r2SCAN ΔSCF on r2SCAN+rVV10 geometries predicts that a surface W atom (bonded to 10 W, and to F of the adsorbate; 0.2 Å above the adsorbate-free surface's top heavy atom; one of 2 alike) beside reacted SF6 (split into FS (on W) and 5 × F (on W)) on adsorbate-free W(110) (adsorption density 0.88 nm⁻²) (remark: its lab check passed, but had no case like this; other products may be lower) has a BE(W 4f7/2) relative to the Fermi edge with single-line experimental calibration of 31.79 eV, a W 4f7/2 relative binding energy (substrate line set to zero) of 0.40 eV, an initial-state contribution to the W 4f7/2 core-level shift relative to the substrate peak of 0.51 eV and a relaxation contribution to the W 4f7/2 chemical shift with respect to the substrate peak of -0.11 eV.